When V_{O} in zircon-type HfSiO4 (global-minimum configuration found for each charge state) is calculated with DFT-r2SCAN (remark: the spin is unsure; not checked against measurements), the relaxation volume in charge state -2 with the Fermi level at the valence band maximum is 1.1 Å³, the charge-state -2 relaxation volume, Fermi level pinned to the conduction band edge is -6.8 Å³, the change in formation energy per unit tensile biaxial strain in the (001) plane for charge state -2 with the Fermi level at the valence band maximum is 48 meV/%, the lowest slope of formation energy vs. tensile strain among defect orientations, uniaxial stress along [100], charge -2, Fermi level at the valence band maximum is 6 meV/% and the maximum strain derivative of the defect formation energy over orientations, uniaxial tension along [100], charge state -2, Fermi level at the VBM is 39 meV/%. We ran DFT-HSE06 on B on Al's site next to interstitial N in wurtzite AlN (P63mc) (in its lowest form at each charge) (remark: the spin is unsure; not checked against measurements) and found that its relaxation volume in charge state +1 with the Fermi level at the valence band maximum is 1.1 Å³, its charge-state +1 relaxation volume, Fermi level pinned to the conduction band edge is 8.1 Å³, its change in formation energy per unit tensile biaxial strain in the (001) plane for charge state +1 with the Fermi level at the valence band maximum is 17 meV/%, its lowest slope of formation energy vs. tensile strain among defect orientations, uniaxial stress along [100], charge +1, Fermi level at the valence band maximum is -38 meV/% and its maximum strain derivative of the defect formation energy over orientations, uniaxial tension along [100], charge state +1, Fermi level at the VBM is 95 meV/%. We ran DFT-r2SCAN on Fe_{Sc} in Al-Sc compound Al3Sc (Pm-3m) and found that its point-defect relaxation volume from a 216-site supercell calculation is -9.2 Å³, its minimum interatomic distance between the defect atom and Al is 2.82 Å, its Bader charge of the Fe defect atom is -0.31 e and its m_loc(Fe defect), sign relative to the total moment of the cell is 2.71 μ_B. We ran DFT-r2SCAN on H_{i} in W (Im-3m) and found that its point-defect relaxation volume from a 216-site supercell calculation is 2.9 Å³, its minimum interatomic distance between the defect atom and W is 1.83 Å and its Bader charge of the H defect atom is -0.59 e.